At the PET-OMat-S (machine-learned potential) level, Ti2ZrVO8 (space group C222) (remark: doubtful: the cell and its end members may not have kept one structure) shows an energy of mixing from TiVO4 and TiZrO4 in the I-4m2 structure of 10.87 meV/atom.